Within r2SCAN-D4//ωB97X-D3(BJ), gaseous Sn(OH)3 (name: trihydroxotin) (remark: not checked against measurements) is found to have a vertical ionization energy of 8.95 eV, an adiabatic ionization potential of 8.15 eV, an EA_vert of 2.04 eV, an EA_adiab of 2.84 eV and a vertical detachment energy of the anion of 3.30 eV. gaseous WF5(NHtBu) (name: (tert-butylamido)pentafluorotungsten) was studied in r2SCAN-D4//ωB97X-D3(BJ) (remark: not checked against measurements), where its vertical ionization energy equals 9.97 eV, its EA_vert equals 1.80 eV, its EA_adiab equals 2.27 eV and its vertical detachment energy of the anion equals 2.68 eV. Within ωB97M-V//ωB97X-D3(BJ), gaseous TaClBr (name: bromochlorotantalum) (remark: not checked against measurements; a ground state's spin is unsure) is found to have a vertical ionization energy of 8.00 eV, an adiabatic ionization potential of 7.65 eV, an EA_vert of 1.70 eV, an EA_adiab of 1.73 eV and a vertical detachment energy of the anion of 1.78 eV. gaseous TaEtCl4 (name: tetrachloro(ethyl)tantalum) was studied in r2SCAN-D4//ωB97X-D3(BJ) (remark: not checked against measurements), where its vertical ionization energy equals 9.82 eV, its adiabatic ionization potential equals 8.45 eV, its EA_vert equals 1.69 eV, its EA_adiab equals 1.94 eV and its vertical detachment energy of the anion equals 2.19 eV. Within r2SCAN-D4//ωB97X-D3(BJ), gaseous Sn(tBu)(NMe2) (name: (tert-butyl)(dimethylamido)tin) (remark: not checked against measurements) is found to have a vertical ionization energy of 7.18 eV, an adiabatic ionization potential of 6.74 eV, an EA_vert of 0.46 eV, an EA_adiab of 0.76 eV and a vertical detachment energy of the anion of 1.28 eV. gaseous SnOF (name: fluorooxotin) was studied in ωB97M-V//ωB97X-D3(BJ) (remark: not checked against measurements), where its vertical ionization energy equals 10.59 eV, its EA_vert equals 2.61 eV, its EA_adiab equals 2.97 eV and its vertical detachment energy of the anion equals 3.26 eV. Within ωB97M-V//ωB97X-D3(BJ), gaseous CrBr3 (name: chromium tribromide) (remark: not checked against measurements; spin-contaminated) is found to have a vertical ionization energy of 10.13 eV. Within ωB97M-V//ωB97X-D3(BJ), gaseous ZnCl(dmae) (name: chloro(2-dimethylaminoethoxo)zinc) (remark: not checked against measurements) is found to have a vertical ionization energy of 9.21 eV, an AIE (cation rearranges) of 8.23 eV, an EA_adiab of 0.19 eV and a vertical detachment energy of the anion of 1.48 eV.